According to MACE-MPA-0 (machine-learned potential), Mg2CdPr (Fm-3m) has a formation energy per atom of -0.18 eV per atom.
At the PBE+D3(BJ) level, Cd₂SSe (P3m1, no. 156) (remark: doubtful: it includes the strain energy of another functional's geometry) shows a formation energy per atom of -0.60 eV per atom.